Computed values

r2SCAN+D4 predicts that La3GeTe2 (space group Fddd) has a ΔE_f of -1.7 eV/atom.
HSE06 gives Ba4O(O2)3 (space group P4mm) a ΔE_f of -2.0 eV/atom.